Compound  Space group  System  Method  Remark  Result
tetragonal Mn4MgS5  I4/mmm  -  r²SCAN  -  orientationally averaged coefficient of linear thermal expansion α_L at 300 K from fully quasiharmonic r²SCAN calculations 16.7 ×10⁻⁶ K⁻¹; fraction of the positive contribution to thermal expansion canceled by modes with negative Grüneisen parameters at 300 K (r2SCAN) 0.00 %; mean linear CTE mismatch with 17 × 10⁻⁶/K at 300 K (r2SCAN) 1.5 ×10⁻⁶ K⁻¹
rhombohedral bismuth indate (BiInO3)  R3c  temperature: 300  Boltzmann equation in r²SCAN  -  average κ_L (r2SCAN, 300 K) 3.97 W m-1 K-1; smallest principal value of the lattice thermal conductivity tensor at 300 K from the Boltzmann transport equation with r²SCAN 3.91 W m-1 K-1; anisotropy factor κ_lat(max)/κ_lat(min) at T = 300 K from the BTE with the r2SCAN meta-GGA 1.04; mean ratio of phonon line width to phonon frequency at 300 K (DFT-BTE, r2SCAN) 4.44 %; fractional contribution of intermode tunnelling to κ_ph at T = 300 K from the phonon Boltzmann equation in r2SCAN 11.41 %
triclinic Cd5MgSi6P12  P1  -  HSEsol  -  enthalpy of formation -0.30 eV atom⁻¹
orthorhombic iron diboride (FeB2)  Pmmn  -  r²SCAN  -  net magnetic moment μ 0.00 Bohr magnetons per atom
orthorhombic TiBe2O4  Cmce  -  r²SCAN  -  net magnetic moment μ 0.00 Bohr magnetons per atom
tetragonal Cd4MgTe5  I-4m2  -  phonons at Γ and the response to a field (r²SCAN+rVV10)  -  static dielectric constant ε_s (AMSET input) 9.7; effective polar optical phonon energy 22 meV
orthorhombic Ti2Cu2Gd2Ba2O11  Pmc2_1  -  derived from displacements and Berry phases for the dielectric response (r²SCAN+U)  -  average frequency of the IR-active modes 165 cm⁻¹
rhombohedral SnPtS4  R-3m  temperature: 300  r²SCAN+rVV10  -  lattice thermal conductivity κ_L in the c direction at 300 K from the phonon BTE with the r2SCAN functional 1.50 W m-1 K-1
beta-TaON  P21/c  -  r²SCAN  -  mass density 10.95 g/cm³; decomposition energy (negative if stable) -55 meV/atom; crystal binding energy relative to isolated atoms 7.34 eV atom⁻¹
orthorhombic AlZr2Si  Amm2  -  r²SCAN+rVV10  -  mass density 5.28 g/cm³; decomposition energy (negative if stable) 29 meV/atom; crystal binding energy relative to isolated atoms 5.92 eV atom⁻¹; density of states at the Fermi level 0.48 per eV per atom
orthorhombic Ga2BeO4(210)  Pnma  -  r²SCAN  -  VBM depth below vacuum 6.45 eV
monoclinic CsRb2Hf3Ge3TaO16  Cm  -  PBE0  -  enthalpy of formation -2.63 eV atom⁻¹
tetragonal AlMg2CuTe4  I-4  -  r²SCAN+rVV10  -  compression modulus 47 GPa
orthorhombic Sn2PtCaO6  Cmmm  -  r²SCAN  -  G-modulus 76 GPa; E-modulus 200 GPa
tetragonal Al4PtPd3  I4/mmm  -  r²SCAN  -  cell volume per atom 14.2 Å³/atom
orthorhombic BeCu2SiS4  Pmn2_1  -  HSE  -  computed E_g^dir 3.00 eV
cubic Bi3PbAgTe3(110)  Pm-3m  -  r²SCAN+rVV10  perhaps lowered by a distortion  γ_surf 0.46 J m-2
tetragonal Pb4CaSe5(112)  I4/mmm  -  r²SCAN+rVV10  -  γ_surf 0.43 J m-2
tetragonal Sn4AlCsGe(211)  I-4m2  -  r²SCAN  -  γ_surf 0.45 J m-2
Cs2Rb3KTa2O8  P1  -  PBE0  -  computed E_g^dir 5.87 eV; mass density 4.67 g/cm³; decomposition energy (negative if stable) -3 meV/atom
tetragonal Rh2BaGe2  I4/mmm  -  GGA-PBEsol  -  enthalpy of formation -0.77 eV atom⁻¹
orthorhombic CuAs2  Pnnm  -  r²SCAN  -  cell volume per atom 17.3 Å³/atom
rhombohedral IrNaO2  R-3m  -  HSE  -  computed bandgap 3.20 eV
orthorhombic Sn3PbO8  Immm  -  r²SCAN+rVV10, without spin-orbit coupling, averaged at 300 K, over all directions  -  avg. m_h* 1.65 m_e